1. MgBeGe2As2P2 in C2: r2SCAN average high-frequency dielectric constant 10.12, direction-averaged n(0) 3.182
2. Ir1 Li1 S2 in R-3m: PBEsol (remark: doubtful) average high-frequency dielectric constant 11.54, direction-averaged n(0) 3.398
3. S3 Se1 Zn4 in Cm: r²SCAN+D3(BJ) average high-frequency dielectric constant 5.606, direction-averaged n(0) 2.368
4. CsTlIn2I4 in P2/m, +0.5% uniaxial strain along [010]: PBEsol average high-frequency dielectric constant 5.604, direction-averaged n(0) 2.367
5. BaTiP2S8 in P-3, +3% biaxial strain in the (0001) plane: r²SCAN+D3(BJ)-ATM (remark: doubtful) average high-frequency dielectric constant 8.671, direction-averaged n(0) 2.945
6. Bi2 Na1 O6 Sc1 in R3, +3% equibiaxial strain in (0001): N12 (remark: doubtful) average high-frequency dielectric constant 6.939, direction-averaged n(0) 2.634
7. Mo1 O6 W1 in P-1: r2SCAN average high-frequency dielectric constant 5.448, direction-averaged n(0) 2.334
8. Ba1 Ca1 Cd1 O3 in Cmcm: r²SCAN+D3(BJ) average high-frequency dielectric constant 4.018, direction-averaged n(0) 2.005
9. Rb3I2Cl in Cmcm: PBEsol average high-frequency dielectric constant 2.746, direction-averaged n(0) 1.657
10. Ba4SSe3 in Pmmm: PBEsol average high-frequency dielectric constant 5.373, direction-averaged n(0) 2.318
11. Au2 Ge1 S4 Si1 in Fmm2: PBEsol (remark: doubtful) average high-frequency dielectric constant 11.41, direction-averaged n(0) 3.378
12. Ge2 Hf1 O8 Zr1 in I-4m2, +1.5% equibiaxial strain in (100): r²SCAN+D3(BJ) average high-frequency dielectric constant 4.114, direction-averaged n(0) 2.028
13. Ba1 Ni1 O3 in P6_3mc, +2.4% uniaxial deformation along [1-100]: PBEsol (remark: doubtful) average high-frequency dielectric constant 6.265, direction-averaged n(0) 2.503
14. Ag1 Cl6 Na2 Tl1 in R3: PBEsol (remark: doubtful) average high-frequency dielectric constant 5.142, direction-averaged n(0) 2.268
15. F6 Ra1 Sn1 in R-3: PBEsol average high-frequency dielectric constant 2.468, direction-averaged n(0) 1.571, linear birefringence (e-ray index minus o-ray index) 0.034
16. Be2 S3 Se1 Zn2 in Cm: r2SCAN average high-frequency dielectric constant 5.393, direction-averaged n(0) 2.322
17. SrTeF6 in C2/m: SG4 average high-frequency dielectric constant 2.121, direction-averaged n(0) 1.456
18. Cd2 S3 Se1 Zn2 in Cmm2, +2.4% uniaxial deformation along [010]: PBEsol (remark: doubtful) average high-frequency dielectric constant 6.661, direction-averaged n(0) 2.581
19. B2 Ba3 O6 P2 Sr3 in P-6m2: r²SCAN+D3(BJ) average high-frequency dielectric constant 4.571, direction-averaged n(0) 2.138, linear birefringence (e-ray index minus o-ray index) -0.056
20. Bi2 Nb1 O10 Ta1 in Amm2: r²SCAN+D3(BJ) average high-frequency dielectric constant 4.313, direction-averaged n(0) 2.077
21. Al1 Cd1 In1 Te4 in I-4: PBEsol (remark: doubtful) average high-frequency dielectric constant 9.268, direction-averaged n(0) 3.044
22. As4 Ga5 P1 in I-4m2: PBEsol (remark: doubtful) average high-frequency dielectric constant 13.22, direction-averaged n(0) 3.636
23. K1 Li1 Te2 Zn1 in I-4m2: r²SCAN+D3(BJ)-ATM average high-frequency dielectric constant 5.549, direction-averaged n(0) 2.356, linear birefringence (e-ray index minus o-ray index) -0.152
24. Ge1 O4 Zr1 in Cmmm: PBEsol average high-frequency dielectric constant 4.937, direction-averaged n(0) 2.222